With RPA@r2SCAN, we obtain for Be4SeO3 (P-43m, No. 215) an energy of mixing ΔE_mix (reference states: BeSe and BeO, both in space group F-43m) of 452.5 meV/atom.

Calculations on Be4Se3O (P-43m, No. 215) with RPA@r2SCAN yield an energy of mixing ΔE_mix (reference states: BeSe and BeO, both in space group F-43m) of 279.4 meV/atom.